First-principles data

We ran PBEsol on Ir3Se2Te4 (C2/m) and found that its V/N is 22.0 Å3/atom.
When La2Ni2O5 (P42/m) is calculated with r²SCAN+rVV10, the V/N is 13.0 Å3/atom.
When AgDyPb (P6_3mc) is calculated with r2SCAN, the V/N is 25.2 Å3/atom.
We ran HSE06 on CaGa5Ru2 (C2/m) and found that its V/N is 17.3 Å3/atom.
We ran HSE06 on Ga2LuNi (Cmcm) and found that its V/N is 16.5 Å3/atom.
We ran PBEsol on HfNbTa (Cm) and found that its V/N is 18.7 Å3/atom.
We ran HSE12 on Cd3Ga2La2 (C2/m) and found that its V/N is 24.8 Å3/atom.
We ran r²SCAN+D3(BJ) on BaSe4TiZn (P4/nbm) and found that its V/N is 29.1 Å3/atom.
We ran r2SCAN on Pd8SbTe2 (C2/m) and found that its V/N is 17.2 Å3/atom.
When Al2LaNiRu (P4/nmm) is calculated with SevenNet-l3i5 (machine-learned potential), the V/N is 18.2 Å3/atom.
We ran r2SCAN on Cr2Pd6Ni (Fmmm) (remark: not the ground state; doubtful) and found that its V/N is 14.3 Å3/atom.
We ran MACE-MPA-0+D3(BJ) (machine-learned potential) on Ca2InLaSe4 (P2/m) and found that its V/N is 27.6 Å3/atom.